When Cs₂IrF₆ (Fm3̄m) is calculated with TM, the net spin moment is 0.11 Bohr magnetons per atom.
We ran GGA-PBEsol on Ba₂MnTeO₆ (I4/mmm) (remark: not the ground state) and found that its net spin moment is 0.50 Bohr magnetons per atom.
When HfMn₂Ga₄ (Immm) is calculated with GGA-PBEsol, the net spin moment is 0.79 Bohr magnetons per atom.
We ran r²SCAN on CoNi₄Cu₃ (P2/m) ((001) plane strained biaxially by +2%, remaining dimensions unchanged) and found that its net spin moment is 0.49 Bohr magnetons per atom.